Calculated properties

| Formula | Space group | Case | Functional | Remark | Surface formation energy [J/m2] | observed |
|---|---|---|---|---|---|---|
| Ca2NCl (11-20) surface | R-3m, #166 | 5.4 Å thick film | PBEsol | - | 1.10 | - |
| beta-BaZn2As2 (101) surface | I4/mmm, #139 | 3.9 Å thick film | r2SCAN | doubtful: it includes the strain energy of another functional's geometry | 0.60 | - |
| Ni (111) surface | - | 8.0 Å thick film | AM05 | - | 2.64 | Ni (Fm-3m): mean surface energy 2.28 J/m² (solid-vapor surface) |
| W3Mo intermetallic | Immm, #71 | (010) slab, 4.5 Å thick film | PET-MAD-S 1.6 (machine-learned potential) | - | 3.33 | - |
| Cd5S4Se (11-20) surface | R3m, #160 | 6.2 Å thick film | r2SCAN | doubtful: it includes the strain energy of another functional's geometry | 0.46 | - |
| LaSO (110) surface | Cmce, #64 | 13.4 Å thick film | PBEsol | - | 0.97 | - |
| tantalum oxide (Ta2O5) | Pmmn, #59 | (010) slab, 19.7 Å thick film | PET-MAD-S 1.6 (machine-learned potential) | - | 0.78 | - |
| MgHgZn2S4 | P3m1 | (11-20) surface, 7.8 Å film | PBEsol | - | 0.39 | - |
| ZrCuInBi intermetallic | P4/nmm, #129 | (100) slab, 8.4 Å thick film | PBE | - | 0.43 | - |
| TaGeSi (0001) surface | P3_212, #153 | 6.7 Å thick film | PET-MAD-S 1.6 (machine-learned potential) | - | 1.99 | - |
| MnCu2 intermetallic | P-3m1, #164 | (0001) slab, 6.2 Å thick film | r2SCAN | doubtful: it includes the strain energy of another functional's geometry | 1.83 | - |
| Hg3In intermetallic | Pmmn, #59 | (100) slab, 8.5 Å thick film | PET-OMAD-S (machine-learned potential) | - | 0.32 | - |
| Cu2O | Pn-3m | (111) surface, 9.8 Å film | rigid-ion Morse (force field) | - | 0.72 | - |
| Al3PAsSb (11-20) surface | P3m1, #156 | 4.1 Å thick film | PBE | - | 0.49 | - |
| B20 RuSi (001) surface | - | 11.8 Å thick film | PBEsol | doubtful: it includes the strain energy of another functional's geometry | 2.43 | - |
| Zr5C2N3 (100) surface | C2/m, #12 | 10.9 Å thick film | r2SCAN | doubtful: it includes the strain energy of another functional's geometry | 2.04 | - |
| PdAuSn8 intermetallic | C222, #21 | (100) slab, 9.9 Å thick film | LDA | - | 0.96 | - |
| w-BN (10-10) surface | - | 11.0 Å thick film | PET-MAD-S 1.6 (machine-learned potential) | - | 2.19 | - |
| LiBiSeTe (100) surface | Pmn2_1, #31 | 8.9 Å thick film | PBEsol | - | 0.27 | - |
| CuPt-ordered InGaP2 (11-20) surface | R3m, #160 | 8.1 Å thick film | LDA | doubtful: it includes the strain energy of another functional's geometry | 0.80 | - |
| rhodium nickel arsenide (RhNiAs) | P4/nmm, #129 | (100) slab, 3.6 Å thick film | r2SCAN | doubtful: it includes the strain energy of another functional's geometry | 1.52 | - |
| TaNbBi2 intermetallic | Imm2, #44 | (010) slab, 3.9 Å thick film | WC | doubtful: it includes the strain energy of another functional's geometry | 0.96 | - |
| CsCl-type MgAu (110) surface | - | 14.0 Å thick film | PET-MAD-S 1.6 (machine-learned potential) | - | 0.99 | - |
| Ni2Cu3 intermetallic | R-3m, #166 | (10-11) slab, 6.5 Å thick film | PET-OMat-S (machine-learned potential) | - | 2.02 | - |
| Pd2GeSi | Pmn21 | (100) surface, 6.9 Å film | PBE | - | 1.15 | - |
| Ni3Sn2Bi2 intermetallic | C2/m, #12 | (110) slab, 3.9 Å thick film | LDA | doubtful: it includes the strain energy of another functional's geometry | 1.10 | - |
| Ru3Cu | P-6m2 | (11-20) surface, 4.1 Å film | PBE | - | 2.74 | - |
| B3N2P (11-20) surface | P3m1, #156 | 5.5 Å thick film | PBEsol | - | 0.12 | - |
| pyrite-type CuSe2 (001) surface | - | 6.1 Å thick film | PET-OMat-S (machine-learned potential) | - | 0.11 | - |
| lithium ruthenium antimonide (Li2RuSb2) | Cmcm, #63 | (010) slab, 21.0 Å thick film | PBEsol | - | 0.17 | - |
| L12 Pd3Sn (111) surface | - | 11.5 Å thick film | SCAN | doubtful: it includes the strain energy of another functional's geometry | 1.30 | - |
| Na6ZnGe2 | C2/m | (010) surface, 5.2 Å film | PBEsol | - | 0.33 | - |